Se2S in #14; r²SCAN; electron mass in the lightest direction: 0.34 mₑ; electron mass in the heaviest direction: 4.05 mₑ; electrons' distance to the next band at their edge: 0.23 eV; electrons' least distance to the next band, among the states near their edge: 0.00 eV; distance from the electrons' edge to the other spin's: 0.00 eV; hole mass in the lightest direction: 0.89 mₑ
PbSn3O8 in #71; r2SCAN+rVV10; electron mass in the lightest direction: 0.17 mₑ; electron mass in the heaviest direction: 0.20 mₑ; electrons' distance to the next band at their edge: 3.30 eV; electrons' least distance to the next band, among the states near their edge: 3.22 eV; distance from the electrons' edge to the other spin's: 0.00 eV; hole mass in the lightest direction: 1.49 mₑ
Ge3W4S11 in P-3; r2SCAN+rVV10; electron mass in the lightest direction: 0.33 mₑ; electron mass in the heaviest direction: 26.99 mₑ; electrons' distance to the next band at their edge: 0.70 eV; electrons' least distance to the next band, among the states near their edge: 0.10 eV; distance from the electrons' edge to the other spin's: 0.00 eV; hole mass in the lightest direction: 0.49 mₑ
Zn2GaGeI3 in #25; r²SCAN; electron mass in the lightest direction: 0.17 mₑ; electron mass in the heaviest direction: 0.30 mₑ; density-of-states mass of the electrons: 0.20 mₑ; electrons' distance to the next band at their edge: 0.94 eV; electrons' least distance to the next band, among the states near their edge: 0.82 eV; distance from the electrons' edge to the other spin's: 0.00 eV
ScSnS3 in #148; r²SCAN; electron mass in the lightest direction: 0.50 mₑ; electron mass in the heaviest direction: 16.12 mₑ; electrons' distance to the next band at their edge: 1.13 eV; electrons' least distance to the next band, among the states near their edge: 0.94 eV; distance from the electrons' edge to the other spin's: 0.00 eV; hole mass in the lightest direction: 0.46 mₑ